DFT results

When a V_O–F pair near the Al2O3/GaN(0001) heterointerface (interface 1, GaN (0001) (Ga face)/amorphous Al2O3, d = 1.1 Å into the Al2O3) is calculated with HISS (remark: one site in one model; its depth differs with its charge; not checked against measurements), the binding energy (positive if bound) relative to a free F atom (Fermi level at the CBM of GaN) is 5.85 eV. When O vacancy with added F near the amorphous Al2O3/amorphous SiO2 interface (1.2 Å into the a-Al2O3 from interface 2) is calculated with HSE (remark: one site in one model; not checked against measurements), the binding energy (positive if bound) relative to a free F atom (charge +1 before and after) is 6.68 eV and the binding energy (positive if bound) relative to a free F atom (Fermi level at the CBM of amorphous Al2O3) is 3.18 eV. We ran HSE on a Ge dangling bond (backed by two Ge and one Si) with added F near the interface of SiO2 on relaxed Si0.25Ge0.75(001) (z = 0.5 Å into Si0.25Ge0.75, with z = 0 at interface 2) (remark: one site in one model; the site was built around H, so may be tight; a lower structure may be missing; not checked against measurements) and found that its binding energy (positive if bound) relative to a free F atom (charge 0 before and after) is 4.64 eV, its binding energy (positive if bound) relative to a free F atom (Fermi level at the VBM of Si0.25Ge0.75) is 4.64 eV, its binding energy (positive if bound) relative to a free F atom (Fermi level at mid-gap of Si0.25Ge0.75) is 4.56 eV and its binding energy (positive if bound) relative to a free F atom (Fermi level at the CBM of Si0.25Ge0.75) is 4.15 eV. We ran HISS on an O vacancy with added F near the interface of monoclinic HfO2(001) on amorphous SiO2 (2.0 Å into the a-SiO2 from interface 1) (remark: one site in one model; not checked against measurements) and found that its binding energy (positive if bound) relative to a free F atom (charge +1 before and after) is 7.08 eV, its binding energy (positive if bound) relative to a free F atom (Fermi level at the VBM of monoclinic HfO2) is 2.14 eV and its binding energy (positive if bound) relative to a free F atom (Fermi level at mid-gap of monoclinic HfO2) is 5.40 eV. We ran r²SCAN on an N dangling bond (two Si back-bonds) carrying added F in the interface region of Si3N4 on polar GaN (interface 2, GaN (000-1) (N face)/amorphous Si3N4, d = 1.8 Å into the Si3N4) (remark: one site in one model; the site was built around H, so may be tight; a lower structure may be missing; a nearby site is lower; a lower state of another sort isn't counted; not checked against measurements) and found that its binding energy (positive if bound) relative to a free F atom (charge 0 before and after) is 2.27 eV. We ran HSE on O vacancy with added F near the amorphous Hf0.5Zr0.5O2/amorphous SiO2 interface (0.3 Å into the a-Hf0.5Zr0.5O2 from interface 1) (remark: one site in one model; a lower structure may be missing; not checked against measurements) and found that its binding energy (positive if bound) relative to a free F atom (Fermi level at the VBM of amorphous Hf0.5Zr0.5O2) is 2.80 eV and its binding energy (positive if bound) relative to a free F atom (Fermi level at mid-gap of amorphous Hf0.5Zr0.5O2) is 5.45 eV. We ran r²SCAN on a •N≡Al2Ga dangling bond with an added F, near the interface of SiO2 on polar-face Al0.25Ga0.75N (1.0 Å inside Al0.25Ga0.75N from interface 2, SiO2/Al0.25Ga0.75N on the (000-1) N face) (remark: one site in one model; the site was built around H, so may be tight; a lower structure may be missing; not checked against measurements) and found that its binding energy (positive if bound) relative to a free F atom (charge 0 before and after) is 2.01 eV and its binding energy (positive if bound) relative to a free F atom (Fermi level at the VBM of Al0.25Ga0.75N) is 2.01 eV. We ran HISS on a regular As-As bond with added F near the interface of Al2O3 on As-terminated GaAs(001) (1.0 Å into the GaAs from interface 1, the upper As-terminated (001) face of GaAs against Al2O3) (remark: one site in one model; the passivant doesn't stay bonded at the defect; the defect moves or rebonds away from this site; not checked against measurements) and found that its binding energy (positive if bound) relative to a free F atom (charge 0 before and after) is 4.55 eV.